Q: What does hybrid DFT (HSE06) give for a (100)-oriented surface of Ta3W2Mo2 in P-1, No. 2 (8.1 Å slab) (remark: doubtful: it includes the strain energy of another functional's geometry)?
A: The E_surf is 3.38 J m-2.